First-principles data

[hybrid DFT (HSE06)] Al+V co-substituted ZrO2 with the tetragonal P42/nmc structure (cation-site fractions: 9.38% Al, 9.38% V), σ = 0, single SQS configuration, Zr26Al3V3O64 (remark: not checked against measurements; the tetragonal cell is distorted, and is tetragonal only on average): calculated band-gap energy (counting any defect levels) = 3.9 eV